First-principles data

Crystal; Symmetry; Case; Theory; Remark; Result
Sc₄Co(101) surface; I4/m; film thickness 8.9 Å; LDA; -; electronic density of states near the Fermi level (within about 0.2 eV) 1.390 states/eV per atom
CrB-type VB; Cmcm; -; GGA-PBEsol; -; "electronic density of states near the Fermi level (within about 0.2 eV) 0.298 states/eV per atom; mean magnitude of the group velocity on the Fermi surface 4.051 10⁵ m/s"
Ta4Co5; -; (100) film, about 12 Å thick ({110} on the underlying cubic axes), with Rh for the outermost Co; HSE; -; electronic density of states near the Fermi level (within about 0.2 eV) 0.384 states/eV per atom
Ti₂Mo₃Si₃(010) surface; Ibam; film thickness 9.7 Å; vdW-DF3-opt1; -; electronic density of states near the Fermi level (within about 0.2 eV) 0.771 states/eV per atom
ZrPt₄Pd(010) surface; Cmcm; film thickness 11.9 Å; GGA-PBEsol; -; electronic density of states near the Fermi level (within about 0.2 eV) 0.759 states/eV per atom
Pt; -; (111) film, about 9 Å thick, with Pd for the outermost Pt; HISS; -; electronic density of states near the Fermi level (within about 0.2 eV) 1.224 states/eV per atom
LaPt₂Zn₂(100) surface; I4/mmm; film thickness 6.0 Å; GGA-PBEsol; doubtful; electronic density of states near the Fermi level (within about 0.2 eV) 0.341 states/eV per atom
TiIrGe; P6̄m2; -; r2SCAN+SOC; -; "electronic density of states near the Fermi level (within about 0.2 eV) 0.644 states/eV per atom; mean magnitude of the group velocity on the Fermi surface 4.262 10⁵ m/s"
La₂H₅(110) surface; I4₁/amd; film thickness 7.8 Å; LDA; -; electronic density of states near the Fermi level (within about 0.2 eV) 0.285 states/eV per atom
Pd₄CuSn(010) surface; C2/m; film thickness 8.6 Å; r²SCAN; -; electronic density of states near the Fermi level (within about 0.2 eV) 0.399 states/eV per atom
HfZrTa₂Si₂(100) surface; I4mm; film thickness 5.7 Å; rev-vdW-DF2; -; electronic density of states near the Fermi level (within about 0.2 eV) 1.147 states/eV per atom
Co₂GaAl; -; (110)-oriented film, approximately 8 Å thick, with In on the outermost Al sites; GGA-PBEsol; doubtful; electronic density of states near the Fermi level (within about 0.2 eV) 0.856 states/eV per atom
Ti₄FePd₃(110) surface; P4/mmm; film thickness 4.0 Å; LDA; -; "electronic density of states near the Fermi level (within about 0.2 eV) 1.181 states/eV per atom; spin polarization around the Fermi energy 11.96 %; largest local magnetic moment (spin contribution) 0.814 μ_B"
AuIn8Bi2; -; (100) film, about 8 Å thick (on the ordered crystal's own axes), with Ag for the outermost In; HSE; doubtful; electronic density of states near the Fermi level (within about 0.2 eV) 0.432 states/eV per atom
Ni6In2N; Fm-3m; -; N12; -; electronic density of states near the Fermi level (within about 0.2 eV) 0.617 states/eV per atom
CuAl₅(110) surface; Pmmm; film thickness 9.0 Å; r²SCAN; doubtful; electronic density of states near the Fermi level (within about 0.2 eV) 0.445 states/eV per atom